Calculated properties

PBE+D3(BJ) predicts that tetragonal CdZrO2Br2 (space group #99) has a volume of 19.0 A^3/atom.
Stillinger-Weber (force field) gives rhombohedral Zn5SSe4 (space group #160) (+0.5% biaxial strain in the (0001) plane) a volume of 22.3 A^3/atom.